{"compound": "barium calcium tungstate", "space_group": "C2/m", "system": "(010) surface, 8.8 Å thick film", "method": "hybrid DFT (HSE06)", "ionization potential (IP) [eV]": 6.2}
{"compound": "PbLi2GeS3Se", "space_group": "Cm", "system": "(010) surface, 18.4 Å thick film", "method": "DFT-PBEsol", "ionization potential (IP) [eV]": 5.1}
{"compound": "InCu3O2", "space_group": "Cmce", "system": "(110) surface, 9.2 Å film", "method": "DFT-PBEsol", "ionization potential (IP) [eV]": 4.7}
{"compound": "beryllium diphosphide", "space_group": "P2_1/c", "system": "(001) surface, 3.4 Å thick film", "method": "HSEsol", "ionization potential (IP) [eV]": 5.9}